r2SCAN+U, with HSE06's ε∞ gives orthorhombic CaMoO₃ (Pnma, No. 62) a highest vibration at Γ, with the longitudinal shift of 782 cm⁻¹ and a largest principal refractive index of 2.64.
r2SCANh gives tetragonal Rb₃Nb(O₂)₄ (I4̄2m, No. 121) a calculated least direct gap of 4.46 eV, a density of 3.96 g/cm³ and an energy above competing phases of 90 meV/atom.
r2SCAN+rVV10 predicts that tetragonal Mg₂HgZnSe₄ (I4̄2m, No. 121) has a calculated band gap of 1.61 eV.
r2SCAN gives a (3 0 1) slab of tetragonal V₄Zn₅ (I4/mmm, No. 139) a surface energy of 1.82 J/m2.
r2SCAN gives δ-Lu₆UO₁₂ a lattice thermal conductivity along a at 300 K by the Boltzmann equation in r2SCAN of 4.58 W/(m K), a lattice thermal conductivity along b at 300 K by the Boltzmann equation in r2SCAN of 4.58 W/(m K), a lattice thermal conductivity along c at 300 K by the Boltzmann equation in r2SCAN of 6.28 W/(m K), a free path beyond which half of the heat is carried at 300 K by the Boltzmann equation in r2SCAN of 70.6 nm, a share of the heat-carrying phonons' scattering that is by four-phonon collisions at 300 K by the Boltzmann equation in r2SCAN of 15.9 % and a lattice thermal conductivity in its best direction at 300 K by the Boltzmann equation in r2SCAN of 6.28 W/(m K).
PBE0 gives SrAuO2 (C2/m) (remark: without LO-TO splitting) a highest zone-center phonon of 627 cm-1.
Ziman's formula (on r2SCAN's electron-phonon coupling, with PBEsol's spin-orbit correction) predicts that hexagonal LaTe (P6₃/mmc, No. 194) (spin-orbit: if heavy) has a rise of the phonon-limited resistivity with temperature at 300 K in r2SCAN, with any correction for spin-orbit coupling of 0.343 % per K.
r2SCAN predicts that CaPtGe2 (Immm) has a bulk modulus of 100 GPa.
derived from AMSET without the carriers' screening of phonons (r2SCAN's bands fitted to HSE06's, with spin-orbit coupling), and from the phonons' Boltzmann equation (r2SCAN+rVV10) predicts that rhombohedral MoTe₂ (R3m, No. 160) has a peak figure of merit with holes at 900 K for the lattice scaled from 300 K of 0.924.
r2SCAN+rVV10 predicts that orthorhombic N₃SO₂F (P2₁2₁2₁, No. 19) has a density of 2.07 g/cm³, an energy above competing phases of 353 meV/atom and a cohesive energy of 3.93 eV/atom.
HSE06 predicts that AuCrS2 (R-3m) has a calculated band gap of 1.86 eV.
r2SCAN gives a (1 0 1) slab of orthorhombic Tb₆Ni₂Hg (Immm, No. 71) (non-spin-polarized) a surface energy of 1.12 J/m2.
r2SCAN+DMFT at 600 K with no U on the anions gives α-MnAs (P63/mmc) (double counting: following, bands: r2scan, kelvin: 600, wavelength: 5000) a paramagnet's gap in DMFT's optics of 0.0 eV, a reflectance at 5000 nm by DMFT of 81 %, an absorption coefficient at 5000 nm by DMFT of 23.8 per μm, a weight of the conductivity under 0.5 eV by DMFT, as a share of the bands' of 69 %, a solar absorptance of a metal's flat surface by DMFT of 45 % and a daylight transmittance of a metal's 10 nm film by DMFT of 29 %. In the lab, MnAs (P63/mmc) shows a band gap of 0 eV (metallic, no gap).
r2SCAN+rVV10 predicts that monoclinic NdSiS₃ (P2₁/c, No. 14) (remark: 4f levels left out) has a calculated band gap of 2.43 eV.
HSEsol gives tetragonal In₂SnTe (I4̄2d, No. 122) a formation energy of -0.19 eV/atom.
r2SCAN predicts that tetragonal CaZn₂Ge₂ (I4/mmm, No. 139) has a formation energy of -0.37 eV/atom.
r2SCANh predicts that rock-salt BaTe has a calculated least direct gap of 2.87 eV and a density of 5.00 g/cm³. Experimentally, it has a density of 5.13 g/cm³ (298 K).
r2SCAN gives Hf3SnO8 (P-1) a bulk modulus of 201 GPa.
HSE06+D3 predicts that orthorhombic NbBr₂Cl₂ (Immm, No. 71) has a volume of 25.9 Å³/atom.
r2SCAN+rVV10 predicts that Ag2HgGeTe4 (I-4) has a formation energy of -0.09 eV/atom.
r2SCAN+D4 gives hexagonal As (P6₃/mmc, No. 194) a formation energy of 0.04 eV/atom. In experiments on As (γ, yellow), the formation enthalpy is 3.53 kcal/mol, or 0.153 eV/atom (298 K, relative to α gray As).
r2SCAN+rVV10 predicts that the (110) surface of Na4Sn2Bi5 (P2/m) (remark: perhaps lowered by a distortion) has a surface energy of 0.30 J/m2.
HSE06 gives tetragonal Rh₂WO₆ (P4₂/mnm, No. 136) a calculated least direct gap of 1.37 eV, a density of 8.40 g/cm³ and an energy above competing phases of -5 meV/atom.
r2SCAN predicts that monoclinic SrPbO₂ (P2₁/m, No. 11) has a volume of 20.6 Å³/atom.
r2SCAN gives monoclinic Sc₂Si₂O₇ (P2₁/c, No. 14) a density of 3.34 g/cm³, an energy above competing phases of 64 meV/atom and a cohesive energy of 6.77 eV/atom. In experiments on Sc2Si2O7 (thortveitite, C2/m), the density is 3.3 g/cm³.
strained cells' stresses (r2SCAN+rVV10) gives orthorhombic BaSnS₃ (Pnma, No. 62) a longitudinal modulus, as AMSET was given it of 96 GPa.
r2SCAN gives a (101̄1) slab of hexagonal ThCo₂Ga₃ (P6/mmm, No. 191) a surface energy of 1.57 J/m2.
PBEsol predicts that YAu2Si2 (I4/mmm) has a logarithmic mean energy of the phonons that couple of 12.9 meV and a product of λ and the phonons' mean square energy of 146 meV².
r2SCAN, from the optical spectrum predicts that Sr3Pt3Si (Pmmn) has a plasma energy of the free electrons of 2.32 eV.
r2SCAN predicts that the (20-1) surface of Ti4TaOs (C2/m) has a surface energy of 2.27 J/m2.
r2SCAN predicts that Hf2W3Re2 (I4/mmm) has a bulk modulus of 249 GPa.
DD-RSH-CAM with spin-orbit coupling predicts that orthorhombic ZnAlON (Pmc2₁, No. 26) has a calculated excess of the least direct gap over the band gap by DD-RSH-CAM of 0.47 eV.